PET-OMat-S (machine-learned potential) predicts that an arsenic-for-tin substitution in a sheet of TiNiSnS₃ (1-in-6 replacement) has an energy of substitution of 0.05 eV.
DFT-HSE06 gives a neutral Si interstitial in SnSi6 [C2/m] (42-atom cell, Sn-rich) (remark: doubtful: it includes the strain energy of another functional's geometry) a formation enthalpy of 3.86 eV.
DFT-r2SCAN predicts that a cadmium-for-tantalum substitution (6-fold site) in Ta₃B₂ [P4/mbm, tetragonal] (1-in-24 replacement) has an energy of substitution of 4.91 eV.
DFT (LDA) predicts that rhombohedral perovskite BiAlO₃ has a hole effective mass (harmonic mean over directions) of 1.657 m₀.
r2SCAN+rVV10 predicts that a (100) slab of MoNiSi [Pnma, orthorhombic] (8.9 Å slab) (remark: doubtful: it includes the strain energy of another functional's geometry) has a specific surface energy of 3.33 J m-2.
r2SCAN+rVV10 gives ordered Hf₀.₈Zr₀.₂Co [P4/mmm, tetragonal] (remark: doubtful) an electronic DOS in a window of about ±0.2 eV centered on the Fermi energy of 0.459 states/eV per atom and a spin polarization around the Fermi energy of 68.96 %.
r2SCAN+rVV10 gives a sheet of PbO [Pnma] (1 layer) an average nearest-neighbor distance ⟨d_NN⟩ of 2.219 Å, a thickness d from the bottommost to the topmost atom of 2.782 Å, a unit-cell parameter a of 3.491 Å and a b-axis length of 3.535 Å.
DFT-PBEsol gives a (100) slab of ordered CdS₀.₆Se₀.₄ [Imm2, orthorhombic] (8.4 Å slab) an electron affinity of 4.34 eV.
HSE06+D3(BJ) gives a neutral Cl vacancy (1-fold site) in OsCl4 [Cmmm] (30-atom cell, Os-rich) (remark: doubtful: it includes the strain energy of another functional's geometry) a formation enthalpy of 1.45 eV.
PET-OMat-S (machine-learned potential) gives the (10-10) surface of Nb2Cu3Al [P63/mmc] (12.8 Å film) a specific surface energy of 1.96 J m-2.
DFT-HSE06 predicts that a neutral yttrium interstitial in YRhPt₂ [P4/mmm, tetragonal] (32-atom host supercell) (remark: doubtful: the cell, or its vacuum, may be too small for this result) has an electronic DOS in a window of about ±0.4 eV centered on the Fermi energy of 0.563 states/eV per atom.
DFT-PBEsol gives a (010) slab of Cs₂Se [Fdd2, orthorhombic] (19.2 Å slab) a specific surface energy of 0.07 J m-2.
optB88-vdW predicts that a neutral missing tantalum atom in PdTa₂Te₆ [C2/m, monoclinic] (27-atom supercell, referenced to the pure elements) (remark: doubtful: it includes the strain energy of another functional's geometry) has a formation enthalpy of 2.52 eV.
DFT-r2SCAN gives Rh substituting for Nb (8-fold site) in Nb5Si3 [P63/mcm] (1 in 20) an electronic DOS in a window of about ±0.4 eV centered on the Fermi energy of 0.680 states/eV per atom.
DFT-r2SCAN predicts that a neutral missing sulfur atom (site 8 of 8) in ordered Mg₀.₂₅Hg₀.₁₂₅Zn₀.₆₂₅S [P3m1, trigonal] (64-atom host supercell) has an average nearest-neighbor outward relaxation at the defect site of -0.277 Å and a maximum change in position of a host atom of 0.578 Å.
DFT-PBEsol predicts that Cd₆SnO₈ [Fm-3m, cubic] has a bulk elastic modulus of 127 GPa.